Calculated properties

Compound  Theory  Zr-L bond length in the reactant (L = leaving ligand, bound through Br) [Å]  Total Wiberg-Mayer bond index to the leaving ligand  Relaxed force constant (1/compliance constant) of the scissile bond [N/m]  Q_Bader(L), L = leaving ligand, reactant geometry [e]  Vertical bond dissociation energy, electronic energy only [kJ/mol]
gas-phase reaction ZrBr(NMe2)3 → Zr(NMe2)3 + Br  PBE0-D3(BJ)  2.574  0.79  151  -0.70  494
gas-phase reaction ZrCpBr3 → ZrCpBr2 + Br  PBE0-D3(BJ)  2.506  1.01  181  -0.60  437